DFT results

According to GGA-PBEsol, NiPtSe2 (space group Pnnm) has a volume of 16.7 Å³ per atom.

At the GGA-PBEsol level, marcasite RhN$_{2}$ (uniaxial strain ε = +0.8% along [010]) shows an electronic density of states near the Fermi level (within about 0.2 eV) of 0.479 states/eV per atom, a strain energy per atom of 1.016 meV/atom and a uniaxial stress σ (positive in tension) of 5.117 GPa.

At the GGA-PBEsol level, GaIn4AsSb4 (space group R3m) shows a volume of 32.3 Å³ per atom.

At the mBEEF level, cubic spinel MgV$_{2}$O$_{4}$ (remark: not the ground state; doubtful: it includes the strain energy of another functional's geometry) shows a formation energy per atom of -2.79 eV/atom.

According to DFT-LDA, Na2BaNb2O7 (space group I4/mmm) has a m$_{h}$* (harmonic average over directions) of 1.753 m₀.

At the HSE level, Ca$_{2}$Rh (space group I4/mcm) shows a bulk modulus K of 45 GPa.

According to PET-OMAD-S (machine-learned potential), La$_{4}$Sn$_{3}$ (space group R$\bar{3}$) (remark: doubtful: it relaxed to a cell whose proportions differ from the given one's by over 8%) has a lowest Γ-point phonon frequency excluding acoustic modes (imaginary reported as negative) of 39.24 cm-1.

According to GGA-PBEsol, Hf3V5Zn2 (space group Amm2) has a formation energy per atom of 0.08 eV/atom.

According to mBEEF, VAg (space group P2$_{1}$/m) (remark: doubtful) has an electronic density of states near the Fermi level (within about 0.2 eV) of 0.706 states/eV per atom and an average band velocity magnitude at E$_{F}$ of 3.622 10⁵ m/s.

At the vdW-DF-cx level, WRu$_{3}$NiSi$_{5}$ (space group P4mm) (remark: doubtful: it includes the strain energy of another functional's geometry) shows a formation energy per atom of -0.42 eV/atom.

According to GGA-PBEsol, NbW$_{2}$Mo$_{4}$ (space group C2/m) (pressure: 8 GPa) has a volume of 15.3 Å³ per atom.

According to GGA-PBEsol, Ru$_{3}$Zn$_{2}$Sn (space group P$\bar{3}$m1) has a formation energy per atom of 0.05 eV/atom.

According to GGA-PBEsol, AgSbF4 (space group Pmn21) has an average electron effective mass of 0.61 m₀.

According to HLE16, CuNbO$_{3}$ (space group P2$_{1}$/c) (-1% (001) biaxial strain) has a strong-absorption onset (α = 10 μm⁻¹) of 1.537 eV, a spectral reflectance at 589 nm of 32.23 %, an index of refraction at 589 nm of 3.019, an extinction coefficient k at 589 nm of 1.291, an index of refraction at 193 nm of 1.342 and an extinction coefficient k at 193 nm of 1.258.

According to HSE, PbHg$_{4}$Te$_{5}$ (space group I$\bar{4}$m2) has a computed lowest direct band-gap energy E$_{dir}$ of 0.554 eV.

At the GGA-PBEsol level, V$_{2}$Cr$_{2}$Al$_{5}$ (space group Immm) (-1% (001) biaxial strain) shows a lattice parameter a of 3.657 Å, a b-axis length of 8.032 Å, a c of 8.325 Å, a volumetric mass density of 4.629 g cm⁻³, a mean nearest-neighbour distance of 2.573 Å and a minimum first-shell distance around V of 2.430 Å.